| Crystal | Space group | Case | Theory | Result |
|---|---|---|---|---|
| Mo6AlSn | Pm-3 | - | TM | average volume per atom 15.8 Å3/atom |
| orthorhombic ordered GaP0.25As0.5Sb0.25 | Pmm2 | same cell size and shape as In4PAs2Sb | DFT-r2SCAN | calculated bandgap energy 0.00 eV |